Simulation summary

1. (101) surface of α-cristobalite SiO2 with 4.9 Q³ silanols per nm², reaction O-GaMe2* + H → O-GaMe(CH2)* + H2 (hydrogen abstraction by a radical; following O-H* + GaMe3 → O-GaMe2* + CH4; the grafted Ga is bonded to one O and one OH of the surface), 1.63 nm² cell: r²SCAN+rVV10 energy of the slab's highest occupied state with respect to vacuum prior to reaction -6.75 eV, lowest unoccupied orbital energy of the unreacted slab on the vacuum scale -1.49 eV, change in outward electric dipole moment per cell on forming the activated complex from the unreacted surface -0.09 e Å
2. H-terminated Si(110) (one H per surface Si atom), etch step (*Si)(*SiH)2SiH + HF(g) → (*Si)(*SiH)SiHF + *SiH2 (HF breaking the Si-Si chain bond), 1.25 nm² cell: r²SCAN+rVV10 (remark: its k-points omit Γ, so the gap may be too wide) energy of the highest occupied state of the initial slab, referenced to vacuum -5.31 eV, slab conduction band minimum (CBM) including surface states, relative to vacuum, before reaction -3.23 eV